First-principles data

compound & method & remark & EWF [eV] \\
\hline
film of crystalline Rh3Ni on a-Al2O3, with 7 O/nm² at the interface & DFT-r2SCAN & a learned potential made the glass; this method failed its lab check & 6.363 \\